First-principles data

ωB97X-D3(BJ) run on the gas-phase protolysis HfF4 + HI → HfF3I + HF finished: interatomic distance R(Hf-I) of the newly created bond in the first product = 2.67 Å, Mayer's bond order for the new hafnium-iodine bond in the first-listed product = 1.11, Hirshfeld charge of Hf in the first product = 0.89 e, length of the newly formed H–F bond in the second product = 0.93 Å, H-F Mayer BO (bond formed, product 2) = 0.97
ωB97X-D3(BJ) run on gas-phase reaction HfI4 + Si(O)(OSiH3)2 → Hf(OSiI(OSiH3)2)I3, second reactant: a molecular model of a silanone, which is an Si=O; surface modeled: silica finished: R_Hf–I (reacting bond in reactant 1) = 2.64 Å, Mayer bond order (MBO) of the reactive Hf–I bond in the first reactant = 1.26, Hirshfeld charge of Hf in the first reactant = 0.39 e
ωB97X-D3(BJ) run on gaseous HfI2⁺, doublet, cation of: hafnium diiodide finished: hafnium–iodine distance (centre to ligand) = 2.559 Å, I–Hf–I angle = 113 degrees
ωB97X-D3(BJ) run on gaseous HfI3, name: hafnium triiodide finished: hafnium–iodine distance (centre to ligand) = 2.650 Å, I–Hf–I angle = 120 degrees
ωB97X-D3(BJ) run on transition state (TS) of HfI4(g) + Si(NH2)3(g) → HfI3(g) + SiI(NH2)3(g), doublet path; second reactant: a molecular model of a K centre, which is a threefold Si with an unpaired electron; surface modeled: silicon nitride (remark: another of the model's groups binds in the highest saddle, which may lie too low) finished: breaking hafnium–iodine bond distance = 2.93 Å, Mayer bond order of the breaking Hf–I bond = 0.51, r(Si–I) for the bond being formed = 2.52 Å, MBO(Si···I) for the bond being formed = 0.86
ωB97X-D3(BJ) run on the transition state of the gas-phase reaction HfI4 + cyclo[OSiH2OSiH2] → Hf(OSiH2OSiH2I)I3, singlet path; second reactant: a molecular model of a siloxane ring of two Si; surface modeled: silica finished: breaking hafnium–iodine bond distance = 2.88 Å, Mayer bond order of the breaking Hf–I bond = 0.59, breaking silicon–oxygen bond distance = 2.00 Å, Mayer bond order of the breaking Si–O bond = 0.48, r(Hf–O) for the bond being formed = 2.04 Å, MBO(Hf···O) for the bond being formed = 0.67
ωB97X-D3(BJ) run on reactant complex for HfI4 + Si(OH)(NH2)3 → Hf(OSi(NH2)3)I3 + HI in the gas phase, singlet; second reactant: a molecular model of a silanol on nitride; surface modeled: silicon nitride finished: interatomic distance R(Hf-I) for the bond cleaved during the reaction = 2.69 Å, hafnium-iodine bond order from Mayer analysis for the bond that the reaction breaks = 1.15, interatomic distance R(H-O) for the bond cleaved during the reaction = 0.96 Å, hydrogen-oxygen bond order from Mayer analysis for the bond that the reaction breaks = 0.91, separation of the hafnium and oxygen atoms between which the reaction forms a bond = 2.28 Å, Hf-O Mayer bond order (bond formed by the reaction) = 0.35
ωB97X-D3(BJ) run on reactant-side complex (HfI4 + SiF(OSiH3)3 → HfFI3 + SiI(OSiH3)3, gas phase), singlet; second reactant: a molecular model of a fluoride; surface modeled: silica finished: interatomic distance R(Hf-I) for the bond cleaved during the reaction = 2.73 Å, hafnium-iodine bond order from Mayer analysis for the bond that the reaction breaks = 1.09, interatomic distance R(Si-F) for the bond cleaved during the reaction = 1.62 Å, silicon-fluorine bond order from Mayer analysis for the bond that the reaction breaks = 1.00, separation of the hafnium and fluorine atoms between which the reaction forms a bond = 2.48 Å, Hf-F Mayer bond order (bond formed by the reaction) = 0.16